Calculated properties

Compound & Symmetry & System & Theory & Remark & Isotropic ⁹¹Zr HFCC [MHz] \\
\hline
monoclinic zirconia & P2$_1$/c, monoclinic & substitutional iridium on the zirconium site, charge +2, spin 3/2, about C1 symmetry, nucleus: Zr with 7 O at 2.04 to 2.25 Å, 3.23 Å from the atom with the most spin & PBEsol on HSE06 geometries & hardly checked against measurements for such a metal; the isotropic part is numerically unsure by about 3 MHz; the isotropic part lacks core polarization & -6.18 \\